RPBE predicts that Pt diffusion along the coincidence interface of Cu(111) with bcc Ta(110) (coincidence lattice with 14:10 surface cells, θ = 10.2°, ε(Ta) = 3.1%, -2.7%) (remark: the same calculation in r2SCAN missed its lab check; an idealized interface; may depend on the cell's width) has a migration barrier of the pair of substitutional Pt and a vacancy on Cu sites (along [-101]) of 1.00 eV and a migration barrier of the pair of substitutional Pt and a vacancy on Cu sites (along [1-21]) of 1.00 eV.
r2SCAN meta-GGA predicts that diffusion of platinum in bulk copper (remark: this method missed its lab check) has a migration barrier of the pair of substitutional Pt and a vacancy on Cu sites of 1.19 eV.